## (010)-oriented Hf2ZrCoCu2Al3 surface (space group Amm2), d_slab = 11.1 Å
r2SCAN results
surface energy γ: 2.1 J m⁻²

## (11-20)-oriented Rh2Sn3 surface (space group P63/mmc), d_slab = 8.3 Å
HSE06 results
remark: doubtful: it includes the strain energy of another functional's geometry
surface energy γ: 1.2 J m⁻²

## (010)-oriented ScAgSnS3 surface (space group Cmcm), d_slab = 6.8 Å
r2SCAN results
remark: doubtful: it includes the strain energy of another functional's geometry
surface energy γ: 0.2 J m⁻²

## CuGaOS (space group P21/c), (110) surface, 8.9 Å film
PBEsol results
surface energy γ: 0.4 J m⁻²

## (100)-oriented Sc2Se surface (space group Pnma), d_slab = 10.8 Å
r2SCAN results
surface energy γ: 0.9 J m⁻²

## La4In2O (space group I4/mmm), (100) surface, 4.9 Å film
r2SCAN+D3(BJ) results
surface energy γ: 0.9 J m⁻²

## (110)-oriented Pt4Cu surface (space group I4/m), d_slab = 4.3 Å
r2SCAN results
surface energy γ: 2.3 J m⁻²

## FeCo8 (space group I4/mmm), (100) surface, 3.7 Å film
PET-OMat-S (machine-learned potential) results
surface energy γ: 2.5 J m⁻²

## (110)-oriented RuWO5 surface (space group Amm2), d_slab = 4.0 Å
HSE06 results
remark: doubtful: it includes the strain energy of another functional's geometry
surface energy γ: 0.9 J m⁻²

## (11-20)-oriented Pb4SnSSe4 surface (space group R3m), d_slab = 6.4 Å
PET-MAD-S 1.6 (machine-learned potential) results
surface energy γ: 0.5 J m⁻²

## MgHg2SSe2 (space group Cmc21), (100) surface, 12.7 Å film
HSE06 results
surface energy γ: 0.1 J m⁻²

## (001)-oriented MoGaO3 surface (space group C2/c), d_slab = 7.8 Å
r2SCAN results
remark: not the ground state; doubtful
surface energy γ: 1.1 J m⁻²

## (110)-oriented Ni3Te2Se4 surface (space group C2/m), d_slab = 10.8 Å
HSE06 results
remark: doubtful: it includes the strain energy of another functional's geometry
surface energy γ: 0.7 J m⁻²

## (11-20)-oriented LaNiO6I surface (space group P312), d_slab = 5.2 Å
r2SCAN results
surface energy γ: 1.1 J m⁻²

## (110)-oriented WAlO4 surface (space group C2/m), d_slab = 14.5 Å
HSE06 results
surface energy γ: 1.5 J m⁻²

## PtCu2 (space group P-3m1), (10-10) surface, 6.9 Å film
PBEsol results
surface energy γ: 2.0 J m⁻²